Calculated properties

Q: What does HSE give for a silver interstitial (Ag_i) in a-Al25Hf12.5O62.5 (at.%) (remark: this method missed its lab check; a learned potential made the glass; often inside a band)?
A: The standard deviation over sites of the vertical level above valence band (charge +2 to +3) is 0.16 eV and the standard deviation over sites of the vertical level above valence band (charge +1 to +2) is 0.19 eV.

Q: What does HSE give for arsenic at the nitrogen position (As_N) in a-N57.14Si42.86 (remark: this method missed its lab check in oxides; a learned potential made the glass)?
A: The standard deviation over sites of the vertical level above valence band (charge +1 to 0) is 0.31 eV.